Within LDA, Ti4FeZn in P4/mmm, No. 123 is found to have a density of states within about 0.2 eV of the Fermi level of 0.700 states/eV per atom.